* Al (111)/InAs (110): r2SCAN+rVV10 shortest distance across 2.52 Å, interface dipole -0.241 eV
* LiGa (110)/zinc-blende BN (110): r2SCAN+rVV10 shortest distance across 1.98 Å, interface dipole -0.957 eV